DFT results

Within r2SCAN, monoclinic SrCaCd₄As₄ (C2/m) is found to have a directionally averaged hole effective mass (harmonic mean) of 0.133 m_e.
marcasite iron disulfide (Pnnm) ((001) in-plane biaxial strain of +1.5%) was studied in LDA, where its directionally averaged hole effective mass (harmonic mean) equals 0.742 m_e, its elastic strain energy equals 6.511 meV atom⁻¹ and its average of the two in-plane principal stresses (tension taken as positive) equals 5.697 GPa.